DFT results

Crystal  Space group  Method  E<sub>f</sub> [eV atom⁻¹]
orthorhombic MoWTa<sub>2</sub>P<sub>4</sub>  Pmm2, no. 25  MACE-MPA-0 (machine-learned potential)  -0.68